Calculated properties

According to r²SCAN, LaWO4F (#12) has a distance to the next valence band of 0.10 eV.
According to r²SCAN, SrZr4N6 (#63) has a distance to the next valence band of 0.00 eV.
According to r²SCAN, AgPdO2 (#10) has a distance to the next valence band of 0.33 eV.
According to r²SCAN, Cs2TmLuO4 (#164) has a distance to the next valence band of 0.00 eV.
According to r2SCAN+rVV10, Ba5P2OS (Cmc21) has a distance to the next valence band of 0.16 eV.
According to r2SCAN+rVV10, La3Cu3Bi4 (#220) has a distance to the next valence band of 0.00 eV.
At the r2SCAN+rVV10 level, Cs4Rb3AgCl8 (#12) shows a distance to the next valence band of 0.28 eV.
According to r²SCAN, KAl9O14 (#14) has a distance to the next valence band of 0.00 eV.
According to r²SCAN, LiLa3SiS7 (#173) has a distance to the next valence band of 0.07 eV.
At the r2SCAN+rVV10 level, Mg3Ge2O5(OH)4 (#157) shows a distance to the next valence band of 0.00 eV.
At the r²SCAN level, ZnAlON (#26) shows a distance to the next valence band of 0.17 eV.
At the r²SCAN level, Ca2AlO3F (P4/nmm) shows a distance to the next valence band of 0.00 eV.
According to r2SCAN+rVV10, GaTeSe2 (#1) has a distance to the next valence band of 0.24 eV.
According to r2SCAN+rVV10, PbCl2-type BaBrCl (Pnma) has a distance to the next valence band of 0.00 eV.
According to r2SCAN+rVV10, C7H8ClNO (#14) has a distance to the next valence band of 0.00 eV.
According to r²SCAN, BeAs2 (#14) has a distance to the next valence band of 0.00 eV.
According to r²SCAN, Ba4SrF10 (#87) has a distance to the next valence band of 0.00 eV.
At the r2SCAN+rVV10 level, KTlWS4 (P21/m) shows a distance to the next valence band of 0.02 eV.
According to r2SCAN+rVV10, BaHfSe2S (P4/mmm) has a distance to the next valence band of 0.00 eV.
According to r2SCAN+rVV10, C13H13O5PW (P-1) has a distance to the next valence band of 0.00 eV.
At the r2SCAN+rVV10 level, C14H9ClF2O2S (#2) shows a distance to the next valence band of 0.07 eV.
According to r²SCAN, NaBi(CO3)2 (Pmc21) has a distance to the next valence band of 0.00 eV.
At the r²SCAN level, Y2ScInS6 (R3) shows a distance to the next valence band of 0.00 eV.
At the r²SCAN level, SrHf2F10 (#15) shows a distance to the next valence band of 0.00 eV.
According to r²SCAN, BaNbSbO6 (#163) has a distance to the next valence band of 0.13 eV.
According to r²SCAN, K3LuSi3O9 (#31) has a distance to the next valence band of 0.00 eV.
At the r2SCAN+rVV10 level, Cs3AcO3 (#74) shows a distance to the next valence band of 0.08 eV.
At the r²SCAN level, CaMgOS (Pca21) shows a distance to the next valence band of 0.00 eV.
At the r²SCAN level, Sr2SiO4 (P21/m) shows a distance to the next valence band of 0.24 eV.
At the r²SCAN level, Cs2NaSmF6 (Fm-3m) shows a distance to the next valence band of 0.00 eV.
At the r²SCAN level, Ho3Si3O10F (#14) shows a distance to the next valence band of 0.00 eV.
At the r2SCAN+rVV10 level, defect chalcopyrite MgGa2Se4 shows a distance to the next valence band of 0.00 eV.